Computed values

At the harmonic transition-state theory on r²SCAN+rVV10//rev-vdW-DF2 level, the reaction iPr-amd* → CH3CH(CH3)NC(CH2)NCH(CH3)CH3* + H* on Si-terminated NiSi2(111) (iPr-amd: N,N'-diisopropylacetamidinate) (remark: the same calculation in rev-vdW-DF2 missed its lab check on barriers) shows a log10 of the forward rate constant in s⁻¹ (200 °C) of 5.3, a log10 of the forward rate constant in s⁻¹ (300 °C) of 6.6, a log10 of the forward rate constant in s⁻¹ (400 °C) of 7.5 and a log10 of the backward rate constant in s⁻¹ (300 °C, per site at unit coverages) of 3.9.
According to r²SCAN+rVV10, the reaction Ru(tmm)(CO)3 → Ru(tmm)(CO)2* + CO (Ru(tmm)(CO)3 = tricarbonyl(trimethylenemethane)ruthenium) on amorphous SiO2 with 4.1 F per nm² (1.45 nm² cell) (remark: one patch of a glass that a learned potential made; the slab has a lower form) has a Bader charge of the reacting O atom at the transition state of -1.67 e, a Bader charge of the reacting Ru atom at the transition state of 0.85 e and a Bader charge of the reacting C atom at the transition state of 1.14 e.